Calculated properties

Crystal; System; Functional; Remark; a_iso for ⁶⁹Ga [MHz]; Principal ⁶⁹Ga hyperfine coupling constant of smallest magnitude [MHz]; Principal value of A(⁶⁹Ga) with the second-largest magnitude [MHz]; ⁶⁹Ga hyperfine principal value (largest in magnitude) [MHz]
InGaZnO4 in the amorphous state; "Ga atom (neighbours O at 1.84, 1.85, 1.86 and 1.88 Å; nearest metal Zn at 3.12 Å; 4.6 Å from the defect) at an O vacancy (charge +1; the missing O was bonded to 1 In and 3 Zn; nearest metals Zn at 1.9 Å, Zn at 2.0 Å, In at 2.2 Å, Zn at 2.4 Å and Ga at 3.4 Å)"; LAK on r2SCAN geometries; "not checked against measurements; a learned potential made the glass; it may ionize in a larger cell; the isotropic part lacks core polarization; this form is never the stable one in HSE06"; 126; 123; 124; 131
amorphous Ga-Zn oxide (Ga:Zn = 5:1); "Ga atom (neighbours O at 1.87, 1.88, 1.98, 1.99 and 2.01 Å; nearest metal Ga at 2.71 Å; 4.67 Å from the defect) at an O vacancy holding one H (charge 0; as H on metal; the missing O was bonded to 3 Ga and 1 Zn; nearest metals Ga at 1.6 Å, Ga at 1.9 Å, Ga at 2.3 Å, Zn at 2.7 Å and Ga at 3.4 Å)"; DFT (r2SCAN); "not checked against measurements; a learned potential made the glass; this method's Ga and In couplings were 30 to 70% too small in two measured radicals; the isotropic part lacks core polarization; this form is never the stable one in HSE06"; 28.8; 27.8; 27.9; 30.7
amorphous ternary oxide containing indium and gallium in a mole ratio of 1 to 5; "Ga atom (neighbours O at 1.81, 1.82 and 1.87 Å; nearest metal Ga at 2.74 Å; 1.84 Å from the defect) at an O vacancy (charge +1; the missing O was bonded to 3 Ga; nearest metals Ga at 1.8 Å, Ga at 2.2 Å, Ga at 2.4 Å, Ga at 3.4 Å and Ga at 3.5 Å)"; DFT (r2SCAN); "not checked against measurements; a learned potential made the glass; this method's Ga and In couplings were 30 to 70% too small in two measured radicals; the isotropic part lacks core polarization; this form is never the stable one in HSE06"; 677; 623; 626; 782
amorphous Ga2O3; "Ga atom (neighbours O at 1.87, 1.91, 1.96, 1.97 and 1.99 Å; nearest metal Ga at 2.87 Å; 6.83 Å from the defect) at an O vacancy holding two H (charge +1; as one H on metal and a hydroxyl; the missing O was bonded to 3 Ga; nearest metals Ga at 2.0 Å, Ga at 2.2 Å, Ga at 2.6 Å, Ga at 2.7 Å and Ga at 2.9 Å)"; LAK on r2SCAN geometries; "not checked against measurements; a learned potential made the glass; the isotropic part lacks core polarization; this form is never the stable one in HSE06"; 78.9; 76.5; 76.6; 83.5
amorphous Ga-Zn oxide (Ga:Zn = 2:1); "Ga atom (neighbours O at 1.85, 1.88, 1.89 and 1.96 Å; H at 1.88 and 2.13 Å; nearest metal Ga at 2.98 Å; 1.88 Å from the defect) at an O vacancy holding two H (charge +1; as two H on metals; the missing O was bonded to 2 Ga and 1 Zn; nearest metals Zn at 1.8 Å, Ga at 1.9 Å, Ga at 2.2 Å, Ga at 3.0 Å and Ga at 3.3 Å)"; LAK on r2SCAN geometries; "a learned potential made the glass; the structure isn't a minimum in HSE06; the isotropic part lacks core polarization; this form is never the stable one in HSE06"; -47.3; -31.1; -55.2; -55.4